Computed values

formula; case; method; remark; E(Dy at site) − E(Dy at mid-film), negative if favorable [eV per Dy]
unsupported 6-cation-layer ZrO2 (-111) slab cleaved from the monoclinic P21/c phase; bare, doped with 2 Dy for Zr and 1 O vacancy per 44 Å² cell, dopants in the outermost cation layer; one-shot HSE06 on r2SCAN+rVV10 orbitals and geometries; the same calculation in r2SCAN+rVV10 missed its lab check; -0.969
freestanding (101)-oriented tetragonal Hf0.5Zr0.5O2 (P42/nmc) thin film with a thickness of 6 cation layers; indexed on a 3.6 × 3.6 × 5.2 Å cell, Hf and Zr in alternate planes, bare, doped with 2 Dy for Hf and 1 O vacancy per 45 Å² cell, dopants in the outermost cation layer; PBEsol on r2SCAN+rVV10 geometries; "the same calculation in r2SCAN+rVV10 missed its lab check; the doped film is only metastable; the doped film is only metastable with the dopants in the middle; includes a rearrangement of a face with the dopants in the middle"; -0.532